Computed values

## 2H-WSe2 (space group P63/mmc, no. 194)
r2SCAN+rVV10 results
shear modulus of elasticity: 38 GPa
Young's modulus (Y): 92 GPa
experiment: WSe2 (P63/mmc): Young's modulus 258.6 GPa (monolayer)

## RbAl7O2N6 (space group I-4m2)
r2SCAN+rVV10 results
net spin moment: 0.00 μB per atom

## ordered Mg0.5Zn0.5Ga2Te4 (space group P-4, no. 81)
r2SCAN results
bulk modulus: 32 GPa

## rhombohedral MoS2
HSE06 results
calculated min. direct gap: 2.14 eV

## Rb2HfTe3 (space group P21/c, no. 14)
r2SCANh results
calculated min. direct gap: 0.97 eV
calculated SOC-corrected band gap: 0.83 eV
density: 5.14 g cm⁻³
energy above the lowest-energy combination of other phases: -15 meV per atom

## CsRbSn2P2 (space group P21/m), (201) surface
r2SCAN results
γ_surf: 0.25 J m-2

## MgHf3N (space group P-3m1), (0001) surface
r2SCAN results
vacuum work function: 4.10 eV

## PtAu2 (space group P-3m1), face: (0 0 1)
r2SCAN+rVV10 results
area-weighted mean surface energy from the Wulff construction: 1.54 J m-2
equilibrium crystal shape (ECS) flatness: 1.06
elongation ratio of the Wulff shape: 1
ECS sphericity: 0.94
formation energy of a 5 nm nanoparticle: 0.212 eV/atom
contribution of {0001} to the surface area of the equilibrium crystal shape (ECS): 18 %

## Co10AlB3 (space group Fm-3m)
r2SCAN results
net spin moment: 0.90 μB per atom

## Cu15Al16Si4O40 (space group Cm, no. 8)
r2SCAN+U+rVV10 results
sliding barrier ΔE_slide: 1.38 meV/Å²
barrier height for layer gliding (at the higher-barrier gap where there are two): 1.38 meV/Å²

## LiGa5S8 (space group C2)
r2SCAN+rVV10 results
bulk modulus: 47 GPa

## β-Y2Si2O7 (space group C2/m, no. 12)
HSE06 results
net spin moment: 0.00 μB per atom

## ordered MgHf0.25Ti0.75N2 (space group C2/m, no. 12)
r2SCAN+rVV10 results
shear modulus of elasticity: 165 GPa
Young's modulus (Y): 394 GPa

## moganite (SiO2)
r2SCAN+rVV10 results
shear modulus of elasticity: 33 GPa
Young's modulus (Y): 75 GPa
experiment: SiO2 (amorphous, vitreous): shear modulus 31 GPa (298 K), Young's modulus 73 GPa (298 K)

## Tl2Zn2Mo3O12 (space group P213, no. 198)
r2SCAN results
net spin moment: 0.00 μB per atom

## Mg3Ge3V2O12 (space group I212121, no. 24)
r2SCAN+U results
bulk modulus: 172 GPa

## RuSiAsP (space group Pnma, no. 62)
r2SCAN results
bulk modulus: 155 GPa

## Mn7C3 (space group Pnma, no. 62)
r2SCAN results
ΔHf: 0.01 eV/atom
experiment: formation enthalpy -112.2 kJ/mol (298 K)

## LiCd2Al5Te10 (space group P1, no. 1)
r2SCAN+rVV10 results
calculated band gap: 2.28 eV

## Na2SbOF5 (space group Pca21, no. 29)
r2SCAN+rVV10 results
ΔHf: -2.60 eV/atom

## Nb3Pd2Se2S4 (space group R3m, no. 160)
r2SCAN results
net spin moment: 0.02 μB per atom

## YIr2O6 (space group P-31m, no. 162)
HSE06 results
remark: the magnetic order is undecided
largest site-resolved magnetic moment: 0.66 μ_B
magnetization: 0.00 T
energy by which FM order is favored over the best competing order: -1 meV per magnetic atom

## ordered Fe3Sn0.5Si0.5 (space group P4/mmm, no. 123)
r2SCAN results
largest site-resolved magnetic moment: 2.77 μ_B
magnetization: 1.74 T
unsigned degree of spin polarisation at EF: 44 %
energy by which FM order is favored over the best competing order: 43 meV per magnetic atom

## RhCuAl2 (space group Cmme)
r2SCAN+rVV10 results
shear modulus of elasticity: 104 GPa
Young's modulus (Y): 262 GPa

## Cs4Zn5W6O25 (space group R3, no. 146)
r2SCAN results
bulk modulus: 13 GPa

## Zr5Sn3N (space group P63/mcm)
r2SCAN results
bulk modulus: 127 GPa

## Sr4As2O(103) surface (space group I4/mmm, no. 139)
r2SCAN+rVV10 results
γ_surf: 0.86 J m-2

## xenotime-type ScPO4, ion: H, by: interstitial, directions: 3
a learned potential (on structures that it relaxed and DFT didn't) results
Em (H_i, 3D, MLIP): 0.64 eV

## Co16Al15B (space group C2/m, no. 12)
r2SCAN results
net spin moment: 0.00 μB per atom

## Na2PbS2 (space group P-3m1, no. 164)
r2SCAN results
density: 4.33 g cm⁻³
energy above the lowest-energy combination of other phases: 22 meV per atom
atomization energy per atom: 3.18 eV/atom

## Ca2AgReO6 (space group P21/c), (11-2) surface
r2SCAN results
γ_surf: 0.80 J m-2

## Mo3GaSi5 (space group P2, no. 3)
r2SCAN results
atomic volume: 13.6 Å³/atom